Calculated properties

Crystal	System	Theory	Remark	Result
phosphosilicate glass (PSG) with P:Si = 1:8 (Si32P4O74 model)	reaction P-O + H2O → P-OH + H-O of one molecule with one P-O bond, at one 1.58 Å bond picked for a low transition state and for a low product, with the attacked P bonded to 4 O, and the leaving O to 1 P and 1 Si at an angle of 147° to the bond, at the transition state	r2SCAN+rVV10	the glass is a bond-switching model; the highest of 2 saddles; the H passes by way of another atom; a higher saddle may lie on the way	Bader charge on the attacked P atom 3.72 e; Bader charge q(O) of the leaving atom -1.59 e; net Bader charge on the reacting molecule's O -1.29 e; AIM charge on the hydrogen atom being transferred 0.63 e
borophosphosilicate glass (BPSG) with 3 B and 2 P atoms per 14 Si atoms (Si28B6P4O75 cell)	reaction P-O + HF → P-F + H-O of one molecule with one P-O bond, at one 1.56 Å bond picked for a low transition state, with the attacked P bonded to 4 O, and the leaving O to 1 P and 1 Si at an angle of 147° to the bond, before the molecule comes	r2SCAN+rVV10	the glass is a bond-switching model	Bader charge on the attacked P atom 3.77 e; Bader charge q(O) of the leaving atom -1.61 e